DFT results

| Compound | Space group | Case | Functional | Result | measured |
|---|---|---|---|---|---|
| TiSiC₂ | P3m1 | - | r²SCAN | minimum optical phonon frequency ω_min at the Γ point (imaginary modes negative) 101.0 1/cm; relative permittivity εr (electronic contribution, averaged over directions) 11.24; zero-frequency electronic refractive index (directional average) 3.353 | - |
| InScY₆N₈ | R3̄m | - | LDA (VWN) | conduction-band effective mass 0.27 m_0 | - |
| yttrium orthotantalate (YTaO₄) | P4̄m2 | under 9 GPa | r²SCAN+SOC | calculated energy band gap 2.8 eV | YTaO4 (phase not stated) at ambient pressure: optical gap 5.0 eV (luminescence excitation spectrum) |
| nickel thiogallate (NiGa₂S₄) | C2/m | uniaxial strain ε = +1.5% along [010] | TPSS | max. atomic spin moment ms 1.233 μ_B | - |